According to DFT-PBEsol, the (11-20) face of GaInMgO4 [R3m] (6.7 Å film) has an electron affinity of 4.28 eV.